With GGA-PBEsol, we obtain for the (11-20) surface of MgPbSSe (space group P-6m2) (6.0 Å film) a surface energy σ of 0.59 J m⁻².
With r²SCAN, we obtain for the ordered Sn0.5Ge0.5Se2(101) surface (space group P-42c) (10.1 Å slab) a surface energy σ of 0.21 J m⁻².
With GGA-PBEsol, we obtain for the AuBa2IO2(11-20) surface (space group R-3m) (8.7 Å slab) a surface energy σ of 0.42 J m⁻².
Calculations on the IrMoTi3(001) surface (space group Cmcm) (6.6 Å slab) with PET-OMat-S (machine-learned potential) yield a surface energy σ of 2.15 J m⁻².
Calculations on the (110) surface of PtSbSe (space group Pmn21) (9.6 Å film) with r²SCAN yield a surface energy σ of 0.43 J m⁻².
Calculations on the Nb2Si(101) surface (space group I4/mcm) (5.9 Å slab) with r2SCAN+SOC (remark: doubtful: it includes the strain energy of another functional's geometry) yield a surface energy σ of 2.50 J m⁻².
Calculations on the Cl2KTl(11-20) surface (space group R3m) (10.8 Å slab) with r²SCAN yield a surface energy σ of 0.20 J m⁻².
With HISS, we obtain for the IrPZr(100) surface (space group Pnma) (6.5 Å slab) (remark: doubtful: it includes the strain energy of another functional's geometry) a surface energy σ of 2.58 J m⁻².
With HISS, we obtain for the Ga2IrSr2(010) surface (space group C2/m) (4.3 Å slab) (remark: doubtful: it includes the strain energy of another functional's geometry) a surface energy σ of 0.59 J m⁻².
With WC, we obtain for the (110) surface of Ti3W2Zn (space group P4/mmm) (9.0 Å film) (remark: doubtful: it includes the strain energy of another functional's geometry) a surface energy σ of 2.59 J m⁻².
Calculations on the ordered NaBr0.2I0.8(100) surface (space group I4/mmm) (9.0 Å slab) with optPBE-vdW (remark: doubtful: it includes the strain energy of another functional's geometry) yield a surface energy σ of 0.30 J m⁻².
With GGA-PBEsol, we obtain for the Al3Ge2MnY3(10-10) surface (space group P-62m) (6.0 Å slab) (remark: not the ground state) a surface energy σ of 1.47 J m⁻².
Calculations on the InN3Sc2(001) surface (space group Cmcm) (6.8 Å slab) with DFT-LDA (remark: doubtful: it includes the strain energy of another functional's geometry) yield a surface energy σ of 1.32 J m⁻².
With vdW-DF3-opt1, we obtain for the (101) surface of HfTa2Ge2 (space group P4/mbm) (12.5 Å film) (remark: doubtful: it includes the strain energy of another functional's geometry) a surface energy σ of 2.49 J m⁻².
Calculations on the Ag2InMg8(010) surface (space group Imm2) (21.3 Å slab) with optB86b-vdW (remark: doubtful: it includes the strain energy of another functional's geometry) yield a surface energy σ of 0.84 J m⁻².
With PET-OMAD-S (machine-learned potential), we obtain for the Ca3Pd2Sn3(010) surface (space group C2/m) (4.6 Å slab) a surface energy σ of 0.98 J m⁻².
Calculations on the Co4NiPd(110) surface (space group Amm2) (5.4 Å slab) with GGA-PBEsol yield a surface energy σ of 2.65 J m⁻².
Calculations on the AlCu2Ti(10-10) surface (space group P6_3/mmc) (10.6 Å slab) with HSE (remark: doubtful: it includes the strain energy of another functional's geometry) yield a surface energy σ of 2.31 J m⁻².
With PET-MAD-S 1.6 (machine-learned potential), we obtain for the Ba2O(100) surface (space group P4/nmm) (12.6 Å slab) a surface energy σ of 0.27 J m⁻².
With DFT-LDA, we obtain for the (11-20) surface of PdNiIn3 (space group P-3m1) (8.9 Å film) (remark: doubtful: it includes the strain energy of another functional's geometry) a surface energy σ of 1.24 J m⁻².
Calculations on the (100) surface of Pd5Au2Sb (space group I4/mmm) (6.1 Å film) with PET-OMat-S (machine-learned potential) yield a surface energy σ of 1.14 J m⁻².
Calculations on the IrScSn(10-10) surface (space group P-62m) (13.0 Å slab) with r2SCAN+D3(BJ) yield a surface energy σ of 1.93 J m⁻².
With HSE, we obtain for the Cu3InO2(110) surface (space group Cmce) (11.4 Å slab) (remark: doubtful: it includes the strain energy of another functional's geometry) a surface energy σ of 0.53 J m⁻².
Calculations on the O2V(110) surface (space group Cmcm) (4.7 Å slab) with WC (remark: doubtful: it includes the strain energy of another functional's geometry) yield a surface energy σ of 0.58 J m⁻².